Computed values

mBEEF predicts that Pt<sub>5</sub>Se<sub>7</sub>Te<sub>3</sub> (Cm, monoclinic) has a DOS within ~0.4 eV of E<sub>F</sub> of 0.279 states/eV per atom.
HLE16 predicts that a (010) slab of Cs<sub>2</sub>TlAs (Amm2, orthorhombic) (8.4 Å slab) has a computed minimum direct band gap of 0.259 eV.